Calculated properties

BaSrLuBiO6 [F-43m, no. 216] / r2SCAN meta-GGA / relative permittivity εr (electronic contribution, averaged over directions): 4.407 / direction-averaged n(0): 2.099 / birefringence n∥ − n⊥ relative to the optic axis: 0.000
Sr3SeO6 [R-3, no. 148] / TM / calculated minimum direct band gap: 3.232 eV